{"compound": "bare Mo(110)", "system": "surface Mo atom (bonded to 10 Mo, and to Cl of the adsorbate; level with the adsorbate-free surface's top heavy atom; one of 4 alike) beside reacted TiCl4 (split into Cl2Ti (on Mo) and 2 × Cl (on Mo)), coverage 0.89 per nm²", "method": "r2SCAN on r2SCAN+rVV10 geometries", "remark": "other products may be lower", "Bader charge of Mo (ground state) [e]": 0.13, "Bader charge of Mo (with the core hole, counting its charge) [e]": -0.30, "range of the initial-state Mo 3d5/2 shifts over the like atoms (highest less lowest) [eV]": 0.06}